Formula	System	Method	Longest Ti-N bond length within the adsorbate [Å]	Longest C-N bond length within the adsorbate [Å]	Ti-Cl bond length within the adsorbate [Å]
Ti(N(CH3)2)2Cl2 adsorbed on Al-terminated Al3Ti(110) precovered with 5.0 C2H5 per nm²	A = 1.4 nm²	rev-vdW-DF2	1.88	1.46	2.25